Computed values

With DFT (PBEsol), we obtain for trigonal TaNbN (P3m1, No. 156) a density of states within about 0.2 eV of the Fermi level of 0.375 states/eV per atom, a mean Fermi velocity of 6.503 10⁵ m/s, a shear modulus (Hill average) of 128.7 GPa, a Young's modulus (Hill average) of 333.0 GPa, an elastic constant C11 of 459.9 GPa and an elastic constant C12 of 129.1 GPa. Calculations on Sb4As3Br3 (C2/m) with r2SCAN+D3(BJ)-ATM (remark: doubtful: it includes the strain energy of another functional's geometry) yield a formation energy of -0.22 eV/atom. Calculations on N substituting for O (N(O)) (site 3 of 5) in monoclinic Li₂H₂SeO₅ (P2₁, No. 4) (5% N doping) with DFT (PBEsol) yield a lattice constant a of 5.619 Å, a lattice constant b of 4.968 Å, a lattice constant c of 8.509 Å, a mean distance from the doped site to its nearest neighbour of 1.736 Å and a change in volume per atom of 1.033 %. Calculations on the (11-20) surface of Na6SiTe (P-6m2) (8.0 Å film) with DFT-LDA yield a density of states within about 0.2 eV of the Fermi level of 0.449 states/eV per atom.